Compound	Symmetry	System	Theory	Remark	Result
oxygen vacancy with incorporated fluorine near the interface between amorphous HfO2 and the amorphous SiO2 beneath it	-	z = 1.5 Å into amorphous SiO2, with z = 0 at interface 1	HISS	one site in one model; not checked against measurements	passivation energy with respect to molecular F2 for E_F at midgap of amorphous HfO2 (exothermic < 0) -5.03 eV; passivation reaction energy at the midgap Fermi level of amorphous HfO2, HF consumed and 1/2 H2 formed (negative if exothermic) -1.99 eV
one Zn atom on free-standing monolayer 1T-HfS2 with two S vacancies, one in each face and as close as they can be	-	where it lands	r²SCAN+rVV10	-	nearest-neighbour Zn–S distance 2.58 angstrom
amorphous InGaZnO_x (In/Ga/Zn molar ratio 1/4/1)	-	O atom (bonded to 3 Ga; 2.85 Å from the defect) (the higher in coupling of 2 such) at an O vacancy holding one H (charge +1; as H on metal; the missing O was bonded to 3 Ga; nearest metals Ga at 1.7 Å, Ga at 1.9 Å, Ga at 2.4 Å, Ga at 3.6 Å and Ga at 3.8 Å)	DFT (r2SCAN)	such values missed their lab check; a learned potential made the glass	¹⁷O quadrupole coupling C_Q (eQV_zz/h) 6.06 MHz; η_Q 0.59
gallium zinc oxide (amorphous, 1 Ga per 1 Zn)	-	O atom (bonded to 1 Ga and 2 Zn at 1.81 to 1.93 Å), quenched sample no. 4, free of defects	r²SCAN with semicore states	such values missed their lab check; a learned potential made the glass	¹⁷O quadrupole coupling C_Q (eQV_zz/h) 5.00 MHz
gaseous Ni(vtms)(CO)3	-	name: tricarbonyl(vinyltrimethylsilane)nickel	ωB97X-D3(BJ)	-	zero-point energy E_ZP 4.917 eV
HfCl4 + CH3SH → Hf(CH3S)Cl3 + HCl TS (protolysis, gas phase)	-	on the singlet surface	ωB97X-D3(BJ)	-	interatomic distance R(Hf-Cl) of the cleaving bond 2.74 angstrom; order of the breaking hafnium-chlorine bond from Mayer analysis 0.42; interatomic distance R(H-S) of the cleaving bond 1.86 angstrom; order of the breaking hydrogen-sulfur bond from Mayer analysis 0.27; bond-forming Hf···S distance 2.50 angstrom; Mayer's bond order for the nascent hafnium-sulfur bond 0.88
baddeleyite-type HfO2	-	vacancy-Lu pair (V(O)–Lu(Hf)), charge -1, on the O site with 4 Hf at 2.14 to 2.25 Å, atom: O with 2 Hf at 2.00 to 2.08 Å and 1 Lu at 2.16 Å, 2.2 Å from the defect	PBEsol ΔSCF on r²SCAN geometries	such values missed their lab check	oxygen 1s core-electron binding energy minus its value at the same site in the defect-free lattice -0.55 eV; ΔE_B(O 1s) relative to the perfect-crystal O site average -0.79 eV
amorphous InGaZnO_x (In/Ga/Zn molar ratio 5/1/6)	-	O atom (neighbours Zn at 2.00 Å (which has 4 O), Zn at 2.03 Å (4 O), In at 2.18 Å (6 O), In at 2.40 Å (6 O)), quenched sample no. 6, free of defects	r²SCAN ΔSCF	not checked against measurements; a learned potential made the glass	O 1s core-level shift (CLS) from the mean O binding energy in the pristine film -0.20 eV
loss of one H atom from adsorbed NH2NH to the Ir(100) surface, leaving NHNH* and H*	-	-	optB88-vdW//rev-vdW-DF2	the same calculation in rev-vdW-DF2 missed its lab check	E_a from the adsorbed reactant 0.76 eV
TiN(111), with a full layer of O in the places of the next N, and H on one O in three	-	gain peak (mostly the umbrella of CH3 bonded to Si) in the infrared difference spectrum (after less before, reacting groups only, field normal to the surface, 20 cm-1 line width) of the step O-H* + SiMe3(NMe2) → O-SiMe3* + HNMe2, 0.9 nm² cell	r²SCAN+rVV10	such values missed their lab check in r2SCAN+rVV10; an idealized termination; the product may have lower forms	harmonic wavenumber 1266 cm^-1
H2O* → OH* + H* on Ru(0001) at an hfac precoverage of 1.3 nm⁻²	-	1.59 nm² cell, hfac: hexafluoroacetylacetonate	rev-vdW-DF2	this method missed its lab check on clean surfaces' barriers; the barrier may be too high, as the path starts above the reactants' lowest state; the clean surface's cell may differ in width	coverage-induced shift of the transition-state energy from its clean-surface value, both relative to the gas phase -0.03 eV
h-BN	P63/mmc	Si-C pair (Si(B)–C(B)), at the measured lattice, charge +1, spin 1/2, about C1 symmetry, nucleus: B with 3 N at 1.41 to 1.51 Å, 2.62 Å from the atom with the most spin	hybrid DFT (HSE06)	-	boron-11 quadrupole coupling constant (QCC) 3.52 MHz; quadrupolar asymmetry parameter η_Q 0.37; Voronoi spin population of the atom 0.004 electrons; site-projected net spin of p character (PAW sphere) 0.001 electrons
a-SiO2 (normal density, bond-switching model)	-	reaction Si-O + HBr → Si-Br + H-O of one molecule with one Si-O bond, attack on the Si of an SiO4 unit at one 1.64 Å bond chosen for a low saddle point, leaving O shared by 2 Si with a bridging angle of 113°	transition-state theory on r²SCAN+rVV10	not checked against measurements; the glass is a bond-switching model; the highest of 2 saddles; rough, as the saddle's unstable mode wasn't resolved; no tunnelling or back reaction	log10 prefactor (s⁻¹, incl. ZPE term, 900 °C) 11.7
B on Si's site near the interface of Si4O5N2 on Si(001)	-	1.5 Å into the amorphous Si4O5N2 from interface 2, at a site bonded to 1 N + 3 O	hybrid DFT (HSE06)	one site in one model; shallow levels aren't counted	stable charge q for E_V ≤ E_F ≤ E_C of Si -1 e
clean La2O3(0001) (hexagonal polymorph)	-	etch step CHF3(g) → CHF2 (on 1 La and 1 O) + F (on 3 La), with the surface's La-O formed (CHF3 breaking its C-F bond), lateral cell size: 1.20 nm²	HSE06-D3(BJ)//r²SCAN+rVV10	-	calculated energy gap E_g of the thin slab with its surface states prior to the reaction 5.38 eV; HOMO level of the slab before the etch step (E_vac = 0) -6.45 eV; slab conduction band minimum (CBM) including surface states, relative to vacuum, before reaction -1.07 eV; calculated thin-slab band gap including surface states at the transition state 3.77 eV; calculated bandgap of the thin slab with surface states in the adsorbed-product configuration 5.23 eV
4H-SiC	P63mc	defect pair of Si-site vanadium and Si-site Mg, 4H polytype, charge 0, spin 1/2, on the hexagonal site of Si and the quasi-cubic site of Si, about C1 symmetry, nucleus: Si with 4 C at 1.85 to 1.89 Å, 1.85 Å from the atom with the most spin, the lower in isotropic coupling's size of 2 such	PBEsol on HSE06 geometries	-	Voronoi spin population of the atom 0.005 electrons